First-principles data

amorphous In-Ga-Zn-O (In:Ga:Zn = 1:1:4), In atom (bonded to 5 O; 3.73 Å from the defect) at an O vacancy holding one H (charge -1; as H on metal; the missing O was bonded to 1 In, 1 Ga and 1 Zn; nearest metals Ga at 2.0 Å, In at 2.1 Å, Zn at 2.4 Å, In at 3.2 Å and Zn at 3.5 Å) by r2SCAN (remark: not checked against measurements; a learned potential made the glass; it may ionize in a larger cell; metals trap two of the electrons, and in HSE06 such forms are almost never as stable as charge +1; without the cell's charged background, about 0.2 eV higher per unit of positive charge; with the core hole its sign may differ) => initial-state In 1s core-level binding energy shift relative to the In average in the defect-free film 0.37 eV, initial-state indium 1s core-electron binding energy minus that of the same atom without the defect 0.01 eV
amorphous Si3N4 with surface densities of 4.3 NH2 and 4.3 NH per nm², reaction N-H* + Ru(dmpd)2 → N-Ru(dmpd)* + Hdmpd (Ru(dmpd)2 = bis(2,4-dimethylpentadienyl)ruthenium) at a full inhibitor layer of acetic acid (bound by AcOH + NH2* → C2H3O2* + NH3; 4.3 per nm²), slab cell with a surface area of 1.16 nm² by HSE06-D3(BJ)//r²SCAN+rVV10 (remark: not checked against measurements; its edge-sharing tetrahedra may be unusually reactive; one patch of a glass that a learned potential made; the slab has a lower form) => reaction energy from the separated reactants to the separated products 1.61 eV
RuCp2 adsorbed on α-cristobalite SiO2(101) with 4.9 single silanols per nm², molecular adsorption, coverage 0.61 nm⁻² by CCSD(T)-corrected RPA+rSE//r²SCAN+rVV10 (remark: not checked against measurements; the cluster correction is less sure than usual) => adsorption energy (negative if bound) -0.68 eV
2H-molybdenum(IV) sulfide, B_Mo center by r²SCAN+rVV10 with HSE06 band edges (remark: this method missed its lab check) => (0/-1) thermodynamic transition level above the valence band edge 0.43 eV, (0/-1) thermodynamic transition level below the conduction band edge 1.04 eV, (-1/-2) thermodynamic transition level above the valence band edge 1.09 eV, (-1/-2) thermodynamic transition level below the conduction band edge 0.39 eV
a-InGaZnO4 (cooling rate 3 K/ps), In atom (bonded to 6 O; 3.96 Å from the defect) at an O vacancy (charge +2; the missing O was bonded to 3 In; nearest metals In at 2.3 Å, In at 2.6 Å, In at 2.7 Å, Ga at 2.8 Å and Ga at 3.1 Å) by LAK on r²SCAN geometries (remark: such values missed their lab check, which had only other elements; a learned potential made the glass) => quadrupole coupling constant C_Q of ¹¹⁵In 287 MHz
vitreous Nb2O5, one Ar atom, in the ring of 6 Nb and 6 O forming one cell's limiting constriction, whose centre lies 1.82 Å from the nearest atom of the undistorted network, shortest contact 2.63 Å for Ar···O by r²SCAN on r²SCAN+rVV10 geometries (remark: not checked against measurements; a learned potential made the glass; bonds of the glass change; the top is approximate, as no saddle converged) => percolation barrier for permeation through the glass, measured from the free gas 2.09 eV, migration barrier from the lowest-energy site to the highest saddle point on the most favorable path through the glass 1.72 eV
the reaction SiH4* + Cl* → SiH3* + HCl* on Rh(111) precovered with 6.0 Cl per nm², 1.01 nm² cell by optB88-vdW//rev-vdW-DF2 (remark: the same calculation in rev-vdW-DF2 missed its lab check on clean surfaces' barriers; a bond is so stretched that an adsorbate may be little more than its pieces; an adsorbed state may be short-lived) => activation energy of the reverse reaction from the separately adsorbed products 0.69 eV
MoSi2 (I4/mmm), Ni on Si's site by RPBE (remark: it's magnetic in only some functionals) => μ_Ni of the defect atom (local, > 0 if aligned with the cell moment) 0.00 Bohr magnetons
Bi2Ge3Te6 (R3m), crystal structure from r2SCAN by r2SCAN (remark: without dispersion, so weakly bound layers or chains may lie too far apart; its Fermi surface is small, so slight doping could change this greatly; it has a gap, or nearly one, in some functional, so may be no metal) => average carrier speed at the Fermi level 2.59 ×10⁵ m/s
amorphous In-Ga-Zn-O (In:Ga:Zn = 2:1:1), Ga atom (bonded to 4 O; 3.02 Å from the defect) at an O vacancy holding one H (charge -1; as H on metal; the missing O was bonded to 1 In, 1 Ga and 1 Zn; nearest metals Zn at 1.9 Å, In at 2.2 Å, Ga at 2.4 Å, Ga at 3.0 Å and Ga at 3.4 Å) by r2SCAN (remark: such values missed their lab check; a learned potential made the glass; metals trap two of the electrons, and in HSE06 such forms are almost never as stable as charge +1; includes a lasting rearrangement of the glass) => ⁷¹Ga quadrupole coupling constant (C_Q) 24.7 MHz, EFG asymmetry parameter η 0.66
gas-phase reaction Ru(EtCp)(dmpd) + Si(OH)(NH2)3 → Ru(OSi(NH2)3)(EtCp) + Hdmpd, second reactant: a molecular model of a silanol on nitride; surface modeled: silicon nitride; Hdmpd: 2,4-dimethyl-1,3-pentadiene, dmpd: 2,4-dimethylpentadienyl by ωB97M-V//ωB97X-D3(BJ) (remark: not checked against measurements; the saddle lies below the separated products; part of the path wasn't followed, so the barrier may be higher) => enthalpy barrier at 298 K with respect to the free reactants on the singlet potential energy surface 78.8 kJ/mol
reaction CH3C(CH2)C(C)CH2* + O* → CH2C(C)C(CH2)CH2* + OH* on the Ru(10-15) surface by rev-vdW-DF2 (remark: the barrier may be too low, as DFT didn't follow the whole path) => r(C···H) of the scissile bond in the transition structure 1.45 Å, d_TS(H-O), forming bond 1.15 Å, rigid-slab imaginary frequency at the first-order saddle point, given as a positive number 1100 cm^-1, Q_ads^TS (Bader, net) -1.43 e, zero-point energy correction to the forward activation energy -0.15 eV
surface-chlorinated monoclinic HfO2(-111) (Cl coverage: 9.2 atoms/nm²), ligand transfer Cl* + BBr3 → Br* + BClBr2, which hands Br to a top Hf atom (originally bonded to 4 O and 3 Cl), A = 1.31 nm² per surface cell by rev-vdW-DF2//r²SCAN+rVV10 (remark: not checked against measurements; a far lower form of the product probably exists; includes the strain of a crowded layer) => reaction energy from the separated reactants to the separated products -0.04 eV, energy of reaction from the isolated reactants to the adsorbed products, without desorption -0.31 eV, energy to desorb the gaseous product 0.26 eV
interstitial hydrogen near the interface between amorphous Al2O3 and the underlying amorphous InGaZnO4, z = 1.7 Å into a-InGaZnO4 (z = 0 at interface 2), nearest bonded atoms 1 O at q = +1 and 1 In at q = -1, ε_F = ε_VBM of a-InGaZnO4, μ set by molecular H2 by HSE06 (remark: one site in one model; not checked against measurements) => ΔH_f (q = +1) -3.00 eV, ΔH_f (q = -1) 3.68 eV
Sn-for-W substitution in amorphous W2N, mean across local environments, one per site by r2SCAN (remark: not checked against measurements; a learned potential made the glass) => E_sub (vs. bulk Sn and bulk W) 0.82 eV
ScGe (Cmcm), (001) top surface, current along [100], single crystal with fully diffuse surfaces by r²SCAN + a Boltzmann size-effect model (remark: not checked against measurements; its bulk resistivity comes from a calculation that missed its lab check) => ρ_film (5 nm, 295 K) 162 μΩ·cm, ρ_film (10 nm, 295 K) 111 μΩ·cm, ρ_film (20 nm, 295 K) 85.0 μΩ·cm
monolayer Ga2Se3 in the α-In2Se3 structure, at -1% biaxial strain, in a form that is polar, but stacked as AbBaC, on the polar form's lattice by LDA (remark: not checked against measurements; the gap closes away from the polar form, so it's sensitive to the k-mesh) => energy measured from that of the polar configuration 15.77 meV per 5-atom cell
transformation of HF plus SiH(OH)(AsH2)(SiH3) into SiF(OH)(AsH2)(SiH3) plus H2 under aqueous conditions, solutes in molecular (undissociated) form, 1 M in pure water, implicit solvation only by PBE0-D3(BJ)/SMD//B3LYP-D4 (remark: checked against only a few measurements; the continuum hydrates HF too weakly) => ΔG_rxn at 25 °C -103.0 kJ/mol
gaseous BH2(NEtMe), name: (ethylmethylamino)borane by CCSD(T)//ωB97X-D3(BJ) (remark: not checked against measurements) => ionization energy (adiabatic) 9.13 eV
Au (Fm-3m), Al migration by the vacancy mechanism, path: the lowest for long-range travel, on Au's site, paired with a vacancy of Au by PBEsol => diffusion energy barrier 0.46 eV
gaseous Si(SiH3)Cl3⁻, doublet, anion of: trichloro(silyl)silane by ωB97X-D3(BJ) => zero-point energy E_ZP 0.794 eV, lowest vibrational frequency in the harmonic approximation 72 cm^-1, highest harmonic vibrational frequency 2202 cm^-1
Si(001)-2x1:H, reaction Ge2H6(g) + H* → GeH3* + GeH4(g) (exchange with a surface group; the molecule's Ge atom gives one of its own H atoms to the leaving group, and takes the surface's) at a surface Ge atom next to Ge, lateral cell area of 2.36 nm² by r²SCAN+rVV10 (remark: not checked against measurements) => ΔE‡ (from the adsorbed state) 1.61 eV, transition state energy with respect to the isolated reactants 1.26 eV, ΔE‡_rev (adsorbed products) 1.73 eV, E_a,overall incl. desorption (largest energy increase from any state to a later one) 1.61 eV
elementary step BF2* + * → BF* + F* on Mo(110) by optB88-vdW//rev-vdW-DF2 (remark: not checked against measurements) => reaction energy with each species adsorbed separately -0.51 eV
amorphous In-Ga-Zn-O (In:Ga:Zn = 1:3:2), Ga atom (bonded to 4 O; 3.61 Å from the defect) at an O vacancy holding one H (charge -1; as H on metal; the missing O was bonded to 1 In and 2 Ga; nearest metals Ga at 1.5 Å, Ga at 1.7 Å, In at 2.7 Å, Zn at 3.1 Å and In at 3.5 Å) by HSE06 on r²SCAN geometries (remark: such values missed their lab check; a learned potential made the glass; metals trap two of the electrons, and in HSE06 such forms are almost never as stable as charge +1) => ⁷¹Ga quadrupole coupling constant (C_Q) 17.6 MHz
Σ5 (210)[001] symmetric tilt grain boundary in β-Sn by PBEsol (remark: the same calculation in r2SCAN missed its lab check; sensitive to the k-points) => E_GB 0.176 J/m^2
the gas-phase dissociation AlMe2(NEt2)⁻ → AlMe2 + NEt2⁻ by ωB97M-V//ωB97X-D3(BJ) (remark: not checked against measurements; the ion is at best metastable) => dissociation energy at 0 K 3.11 eV
amorphous-phase Ga2O3, Ga atom (bonded to 4 O; 3.76 Å from the defect) at interstitial H (charge +1; as a hydroxyl; nearest metals Ga at 2.4 Å, Ga at 2.6 Å, Ga at 2.6 Å, Ga at 3.1 Å and Ga at 3.4 Å) by r2SCAN (remark: not checked against measurements; a learned potential made the glass; includes a lasting rearrangement of the glass; without the cell's charged background, about 0.2 eV higher per unit of positive charge; with the core hole its sign may differ) => initial-state Ga 1s core-level binding energy shift relative to the Ga average in the defect-free film 0.07 eV, initial-state gallium 1s core-electron binding energy minus that of the same atom without the defect 0.06 eV
perovskite CaTiO3 with 2 Ta substituting for Ti and 1 Ca vacancy per 8 formula units, most stable configuration found, fully relaxed cell, P1 symmetry by r²SCAN+rVV10 (remark: not checked against measurements) => CN_eff(Ta) 5.9, largest deviation of Ta from its ideal lattice site 0.09 Å, mean bond distance around Ti 1.946 Å, shortest bond distance involving titanium 1.795 Å, CN_eff(Ti) 5.7, largest deviation of Ti from its ideal lattice site 0.15 Å
amorphous Ga-Zn-O with Ga:Zn = 5:1, Zn atom (bonded to 5 O; to 4 O without the defect; 3.13 Å from the defect) at interstitial H (charge -1; as H on metal; nearest metals Zn at 1.7 Å, Ga at 1.7 Å, Zn at 3.1 Å, Ga at 3.2 Å and Zn at 3.2 Å) by LAK on r²SCAN geometries (remark: such values missed their lab check; a learned potential made the glass; usually not the lowest form at this charge; includes a lasting rearrangement of the glass) => QCC C_Q for Zn-67 24.0 MHz
4H-silicon carbide, Al_Si-V_C complex, 4H polytype, charge 0, spin 1/2, on the hexagonal site of C and the quasi-cubic site of Si, about Cs symmetry, nucleus: C with 4 Si at 1.87 to 1.89 Å, 4.88 Å from the atom with the most spin, mean of 2 alike by HSE06 => principal ¹³C hyperfine coupling constant of smallest magnitude 16.8 MHz, intermediate-magnitude principal value of the ¹³C hyperfine tensor 17.1 MHz, principal ¹³C hyperfine coupling constant of largest magnitude 24.8 MHz, core polarisation term of the ¹³C isotropic HFCC -2.19 MHz
SiHMe3 adsorbed on Si(100)-(2×1), with one F on each dimer atom, coverage 0.85 per nm², reacted: split into SiC3H9F (with F from the surface, unbound) and H (on Si), 1 Si-H bond opened by r²SCAN+rVV10 (remark: not checked against measurements; other products may be lower) => ΔE_ads, reactive, from the gas phase (exothermic < 0) -1.10 eV
clean (111) surface of copper in comparison with amorphous SiO2 bearing 4.1 OH per square nanometer, initial uptake of bis(cyclopentadienyl)cobalt after the inhibitor (dimethylamino)trimethylsilane (100 Pa; a layer with a one-molecule gap in each cell wherever it stays), P_prec = 10 Pa by transition-state theory on rev-vdW-DF2//r²SCAN+rVV10 (no better than guessing on published processes) (remark: this method missed its lab check on sticking probabilities; first steps on ideal surfaces, not a film's selectivity; one patch of a glass that a learned potential made; the slab has a lower form; this approach missed its lab check on selectivity; uptake on Cu(111) may be too high; uptake on SiO2 may be too high) => log10 of the relative uptake rate on Cu(111) versus SiO2 at 150 °C 12.2, log10 of the relative uptake rate on Cu(111) versus SiO2 at 250 °C 9.9